DFT results

Q: What does r2SCAN+rVV10 give for the band of the Hf-Cl stretch of Cl bonded to Hf (one mode per cell) at the reacting site before the step (O)2HfCl2* + H2O → (O)2HfCl(OH)* + HCl (earlier: HfCl4 binds at O-H and loses Cl as HCl, then the grafted group loses Cl as HCl to another O-H) on amorphous SiO2 with 4.1 OH per nm² (1.5 nm² cell) (remark: one small patch, and a learned potential made the glass)?
A: The mean length of the stretching bonds is 2.309 Å and the Cartesian force constant between the bond's two atoms (along the bond) is 16.2 eV/Å².